Calculated properties

According to PET-OMat-S (machine-learned potential), neutral H_i in Pb2Cd2SnSe5 in C2/m, monoclinic (30-site supercell, all Δμ = 0 relative to the elemental phases) has a defect formation enthalpy ΔH_f of 0.88 eV.
According to LDA, the (11-20) surface of Rh3Cu in P-6m2, hexagonal (8.0 Å thick layer) has an E_vac − E_F of 4.88 eV.
According to r²SCAN, the (100) surface of silver copper sulfide in Pnma, orthorhombic (11.9 Å thick layer) has an EA of 2.96 eV.
According to PBEsol+DMFT, MgMnTeO6 in P312 (remark: not the ground state) has a maximum long-time d-shell magnetic moment in the paramagnetic phase of 2.961 μ_B and a maximum instantaneous local moment of a d shell of 3.160 μ_B.